First-principles data

CCSD(T) at the basis limit run on single molecule of H2(H3SiO)Si-OSiH3 finished: Si–O bond dissociation energy = 6.020 eV, energy of reaction with atomic F = -0.910 eV, reaction energy ΔEr with CF• = -1.786 eV